1. BaGa12O19 (space group #186): r²SCAN + SOC r2SCAN band gap with spin-orbit coupling 3.00 eV
2. V3AuN (space group #74): r²SCAN cell volume per atom 12.6 Å^3/atom
3. Cs2KU2O7 (space group #63): r²SCAN+U shifted to the HSE06 gap index of refraction for a-polarized light (589 nm) 2.00, refractive index along the b axis at 589 nm 2.02, n (E ∥ c, λ = 589 nm) 2.00
4. LaAuGa (space group #44): r²SCAN mean imaginary dielectric constant ε₂ due to interband transitions at wavelengths of 800 to 2500 nm 34